AsOF in Cc, at 4 GPa by DD-RSH-CAM → theoretical band gap 7.11 eV
NbRuCoGa in F-43m by DFT-HSE06 → theoretical band gap 0.00 eV
Ca5B3O9F in Cm by DFT-HSE06 → theoretical band gap 6.02 eV
PdNiInSn in P4mm, in the unit cell of PdNiInBi by DFT-PBEsol → theoretical band gap 0.00 eV
TaMo in Fd-3m, on the lattice of WMo by OFR2 → theoretical band gap 0.00 eV
Cs2CaZn2S4 in C2/m by GW (G0W0@r²SCAN) → theoretical band gap 4.23 eV
ordered Sc0.5In0.25Ga0.25N in Imm2 by WC → theoretical band gap 1.71 eV
RbLiPb2S3 in Cm by DFT-PBEsol → theoretical band gap 1.41 eV
GeSb6S10 in R-3m by DFT-HSE06 → theoretical band gap 0.80 eV
TaW6Al in R-3m by DFT-HSE06 → theoretical band gap 0.00 eV
ordered Ga0.75Al0.25As0.75Sb0.25 in R3m, +2.4% equibiaxial strain in (0001) by B3PW91 → theoretical band gap 0.85 eV
Al2TiO5 in Pnnm, at 5 GPa by DFT-HSE06 → theoretical band gap 5.60 eV
Cd2HgS2Te in Imm2 by DFT-HSE06 → theoretical band gap 0.95 eV
CoInNi4 in Pm by DFT-HSE06 → theoretical band gap 0.00 eV
Rh3Ni3Ru2Al8 in P4/mmm, P4/mmm chemical order, 50% hetero-pairs by DFT-HSE06 → theoretical band gap 0.00 eV
ordered V2In0.5Al0.5C in P-6m2 by DFT-HSE06 → theoretical band gap 0.00 eV
LiZn2GaS4 in I-42m, -2.4% biaxial strain parallel to (100), zero out-of-plane strain by B1WC → theoretical band gap 3.75 eV
Ca3Mg6Sb2PAs3 in P31m by GW (G0W0@r²SCAN) → theoretical band gap 2.19 eV
Au8Zn2Mg in C2/m by DFT-HSE06 → theoretical band gap 0.00 eV
CaYB2S6 in R-3 by WC → theoretical band gap 0.00 eV
HfTiLiCuSn4 in Pmm2 by DFT-r2SCAN → theoretical band gap 0.00 eV
BeSe in P63/mmc, at 8 GPa by DFT-PBEsol → theoretical band gap 0.39 eV [measured: BeSe (adamantine, F-43m) at ambient pressure: band gap = 4.3 eV (300 K)]
BaCuAs in I41md by DFT-r2SCAN → theoretical band gap 0.23 eV
SiO2 in I41/amd, anatase polymorph as input by DFT-HSE06 → theoretical band gap 8.37 eV [measured: SiO2 (amorphous, fused silica): band gap = 9.0 eV (298 K)]
Ti3Pd2PtIn3 in P-62m, +3.6% axial strain along [0001] at fixed cross-section by DFT-HSE06 → theoretical band gap 0.00 eV
SrRuTeO6 in P-31m by DFT-r2SCAN → theoretical band gap 0.00 eV
Pb2MgSnTe4 in R3m, in the unit cell of Pb2CdSnTe4 by DFT-HSE06 → theoretical band gap 0.66 eV
ordered AgBTe0.25S0.25Se1.5 in P1 by DFT-PBEsol → theoretical band gap 1.36 eV
Li6PO5I in F-43m, +3% equibiaxial strain in (001) by GW (G0W0@HSE06) → theoretical band gap 8.08 eV
RbMgInTe2 in Cmme by DFT-HSE06 → theoretical band gap 0.00 eV
Sc6Se5 in C2/m by DFT-PBEsol → theoretical band gap 0.00 eV
Hf2NiSi3 in Fmmm by DFT (LDA) → theoretical band gap 0.00 eV